DFT results

Within PBEsol, Rb<sub>2</sub>CaF<sub>4</sub> [I4/mmm, No. 139] is found to have a min. optical phonon freq. at Γ (imag. as negative) of 46.23 cm-1, an ε<sub>∞</sub> (isotropic average) of 2.132, an orientationally averaged refractive index in the long-wavelength limit of 1.460 and a birefringence (n<sub>e</sub> − n<sub>o</sub>) of 0.008. cubic HgTe [F-43m, No. 216] (-1.5% biaxial strain in the (001) plane) was studied in PBEsol, where its min. optical phonon freq. at Γ (imag. as negative) equals 111.8 cm-1. Within HSE06, YPb<sub>2</sub>SbO<sub>6</sub> [C2/m, No. 12] (+4.5% shear strain between [001] and [010]) is found to have a min. optical phonon freq. at Γ (imag. as negative) of -61.81 cm-1. Within SevenNet-0 (machine-learned potential), ordered Ge<sub>1.5</sub>Si<sub>1.5</sub>C [Pmm2, No. 25] (at 6 GPa) (remark: doubtful: it relaxed to a cell whose proportions differ from the given one's by over 8%) is found to have a min. optical phonon freq. at Γ (imag. as negative) of 80.89 cm-1. KAlO<sub>2</sub> [Pna2<sub>1</sub>, No. 33] (on the lattice of AgAlO2) was studied in MACE-MPA-0 (machine-learned potential), where its min. optical phonon freq. at Γ (imag. as negative) equals -82.70 cm-1. YGa<sub>4</sub>AlN<sub>6</sub> [P3m1, No. 156] was studied in r2SCAN, where its min. optical phonon freq. at Γ (imag. as negative) equals 34.40 cm-1, its ε<sub>∞</sub> (isotropic average) equals 5.681, its orientationally averaged refractive index in the long-wavelength limit equals 2.384 and its birefringence (n<sub>e</sub> − n<sub>o</sub>) equals -0.071. Within PBEsol, cubic MgO<sub>2</sub> (+3% uniaxial strain along [001]) is found to have a min. optical phonon freq. at Γ (imag. as negative) of 209.8 cm-1. La2ZnTiO6 [R-3] was studied in PBEsol, where its min. optical phonon freq. at Γ (imag. as negative) equals -50.20 cm-1, its ε<sub>∞</sub> (isotropic average) equals 5.716, its orientationally averaged refractive index in the long-wavelength limit equals 2.391 and its birefringence (n<sub>e</sub> − n<sub>o</sub>) equals -0.083. Zr<sub>3</sub>NiO [Cmcm, No. 63] (+1.5% biaxial strain in the (010) plane, other dimensions held) was studied in PET-OMAD-S (machine-learned potential), where its min. optical phonon freq. at Γ (imag. as negative) equals 103.6 cm-1. Within PBEsol, SnPbGe<sub>4</sub>S<sub>2</sub>Te<sub>4</sub> [Cm, No. 8] (+1.5% biaxial strain in the (001) plane) is found to have a min. optical phonon freq. at Γ (imag. as negative) of 39.93 cm-1. A15 V<sub>3</sub>Sn (-0.5% uniaxial strain along [110]) was studied in HSE06, where its min. optical phonon freq. at Γ (imag. as negative) equals 89.10 cm-1. SiN<sub>2</sub> [Pa-3, No. 205] was studied in r2SCAN+D3(BJ), where its min. optical phonon freq. at Γ (imag. as negative) equals 421.3 cm-1, its ε<sub>∞</sub> (isotropic average) equals 5.179, its orientationally averaged refractive index in the long-wavelength limit equals 2.276 and its birefringence (n<sub>e</sub> − n<sub>o</sub>) equals 0.000. NiGaAl [F-43m, No. 216] (on the lattice of CuGaAl) was studied in PBEsol, where its min. optical phonon freq. at Γ (imag. as negative) equals 187.5 cm-1. rock-salt TiN [Fm-3m, No. 225] (+1% biaxial strain in the (111) plane) was studied in LDA, where its min. optical phonon freq. at Γ (imag. as negative) equals 536.3 cm-1. Within r2SCAN, BaCaAs2 [P-6m2] (+2% uniaxial strain along [1-100]) is found to have a min. optical phonon freq. at Γ (imag. as negative) of 94.30 cm-1. Within r2SCAN, CaAg [Cmcm, No. 63] is found to have a min. optical phonon freq. at Γ (imag. as negative) of 76.90 cm-1.